Calculated properties

## AlP2S7Tl (No. 5)
r2SCAN results
calculated direct gap Eg,dir with spin-orbit coupling included: 2.66 eV

## ordered Cs1.5Rb0.5Po (No. 115)
r2SCAN+rVV10 results
calculated direct gap Eg,dir with spin-orbit coupling included: 1.21 eV

## Rb2Sn(OH)6 (rubidium hexahydroxostannate(IV)) (No. 148)
r2SCAN results
calculated direct gap Eg,dir with spin-orbit coupling included: 4.50 eV

## AcCd2LiO4 (No. 63)
r2SCAN results
calculated direct gap Eg,dir with spin-orbit coupling included: 1.95 eV

## In2SnI2Br2 (C2/m)
r2SCAN+rVV10 results
calculated direct gap Eg,dir with spin-orbit coupling included: 1.39 eV

## H7K3Os (No. 42)
r2SCAN results
calculated direct gap Eg,dir with spin-orbit coupling included: 3.04 eV

## BiF6K2Na (No. 14)
r2SCAN results
calculated direct gap Eg,dir with spin-orbit coupling included: 4.63 eV

## C30H22Cl2N2O4Pt (No. 2)
r2SCAN+rVV10 results
calculated direct gap Eg,dir with spin-orbit coupling included: 2.00 eV

## HgC3NH4Br2 (No. 2)
r2SCAN+rVV10 results
calculated direct gap Eg,dir with spin-orbit coupling included: 2.87 eV

## Ac2CaHfO6 (No. 14)
r2SCAN results
calculated direct gap Eg,dir with spin-orbit coupling included: 5.36 eV

## CsCuI4Sr (No. 11)
r2SCAN+rVV10 results
calculated direct gap Eg,dir with spin-orbit coupling included: 3.06 eV

## Cl9Nb2S4Tl5 (No. 71)
r2SCAN+rVV10 results
calculated direct gap Eg,dir with spin-orbit coupling included: 1.65 eV

## BaLaSb2S6 (P21/c)
r2SCAN+rVV10 results
calculated direct gap Eg,dir with spin-orbit coupling included: 1.80 eV

## As3Ba2Ta (No. 64)
r2SCAN+rVV10 results
calculated direct gap Eg,dir with spin-orbit coupling included: 0.51 eV

## Al2SrTe4 (No. 97)
r2SCAN+rVV10 results
calculated direct gap Eg,dir with spin-orbit coupling included: 1.94 eV

## AgAl2Te3I (Cm)
r2SCAN+rVV10 results
calculated direct gap Eg,dir with spin-orbit coupling included: 1.58 eV